DFT results

| Compound | System | Functional | Remark | Surface-normal component of the infrared intensity per cell [km/mol] |
|---|---|---|---|---|
| α-cristobalite SiO2(101) with 4.9 single silanols per nm² | band of the O-H stretch of weakly hydrogen-bonded OH bonded to Si (one mode per cell) at the reacting site before the step O-H* + InMe3 → O-InMe2* + CH4, 1.6 nm² cell | r2SCAN+rVV10 | not checked against measurements | 18 |